Cu$_{2}$ZnPtO$_{4}$ (Cmmm)
functional: r²SCAN+U
volumetric mass density: 8.11 g/cm³
energy above the lowest-energy combination of other phases: 36 meV/atom

RbTlO$_{2}$ (R$\bar{3}$m), carriers: electrons
functional: a thermal average over PBEsol's bands (fitted to HSE06's)
HSE06 conductivity effective mass of electrons: 0.313 m_e

BaCa$_{2}$Cd$_{4}$Zn$_{2}$P$_{6}$ (C2/m)
functional: r²SCAN, averaged at 300 K, over all directions
⟨m$_{h}$*⟩: 0.40 m_e

SrCaMgPd$_{2}$ (Pnma)
functional: r2SCAN meta-GGA
atomic volume: 24.4 Å3/atom

Sn$_{3}$SbTe$_{2}$ (001) surface (Immm)
functional: r²SCAN+rVV10
specific surface energy: 0.35 J/m2

Cs$_{2}$Pb$_{2}$O$_{3}$ (Pnna), temperature: 300
functional: Boltzmann equation in r²SCAN
average frequency-normalised phonon linewidth at 300 K (Boltzmann transport, r2SCAN): 9.70 %

LuTiO$_{3}$ perovskite
functional: r²SCAN+U
magnetic moment per atom: 0.20 Bohr magnetons per atom

NbV2O7 (Pa-3)
functional: r2SCAN meta-GGA
atomic volume: 16.7 Å3/atom